DFT results

DyRh₃B₂ in P6/mmm, No. 191 / r2SCAN / spread of the superconducting gap over the Fermi surface in r2SCAN: 94 % / coherence length without defects in r2SCAN: 99 nm / London penetration depth without defects in r2SCAN: 53 nm / product of λ and the phonons' mean square energy in r2SCAN: 429 meV² / logarithmic mean energy of the phonons that couple in r2SCAN: 12.9 meV